Q: What does TM give for Na2RuBr6 (space group R-3) (remark: doubtful: it includes the strain energy of another functional's geometry)?
A: The formation energy is -1.03 eV atom⁻¹.

Q: What does r²SCAN give for Na2ZnSnSe3S (space group Cm)?
A: The formation energy is -0.88 eV atom⁻¹.

Task: estimate the PET-OMAD-S (machine-learned potential) result for MoAuAl (space group I4mm).
Answer: formation energy -0.08 eV atom⁻¹

Task: estimate the DFT-LDA result for Sc3Ag2Al (space group P-3m1).
Answer: formation energy -0.39 eV atom⁻¹